First-principles data

- In-Zn-O in the amorphous phase (In:Zn at. ratio 5:1), In atom (bonded to 5 O; 3.31 Å from the defect) at an O vacancy holding one H (charge +1; as H on metal; the missing O was bonded to 2 In and 1 Zn; nearest metals Zn at 1.9 Å, In at 2.2 Å, In at 2.5 Å, Zn at 3.2 Å and In at 3.2 Å): r2SCAN meta-GGA (remark: not checked against measurements; a learned potential made the glass; without the cell's charged background, about 0.2 eV higher per unit of positive charge; with the core hole its sign may differ) initial-state ΔBE(In 1s) vs. the In mean in the defect-free film 0.17 eV, In 1s binding energy shift without final-state effects, relative to the same atom in the absence of the defect 0.04 eV
- amorphous In-Zn oxide (In:Zn = 1:1), In atom (bonded to 6 O; 3.23 Å from the defect) at interstitial H (charge -1; as H on metal; nearest metals In at 1.9 Å, In at 2.0 Å, In at 2.6 Å, In at 3.2 Å and In at 3.5 Å): r2SCAN meta-GGA (remark: not checked against measurements; a learned potential made the glass; usually not the lowest form at this charge; without the cell's charged background, about 0.2 eV higher per unit of positive charge; with the core hole its sign may differ) initial-state ΔBE(In 1s) vs. the In mean in the defect-free film -0.43 eV, In 1s binding energy shift without final-state effects, relative to the same atom in the absence of the defect -0.15 eV